We ran rev-vdW-DF2 on ZrTiTe4 (P2/m) and found that its calculated electronic band gap is 0.00 eV.